DFT results

crystal	space group	system	theory	remark	F vacancy migration barrier for 3D diffusion (HSE06) [eV]
PdF2-type NiF2	Pa-3	ion: F, by: vacancy, directions: 3	a search for hops corrected in HSE06 (with a learned potential, which alone relaxed some or all structures)	here with no correction for the supercell's size	0.45
potassium hexafluorovanadate(V) (KVF6)	#148	ion: F, by: vacancy, directions: 3	a search for hops corrected in HSE06 (with a learned potential, which alone relaxed some or all structures)	here with no correction for the supercell's size	0.25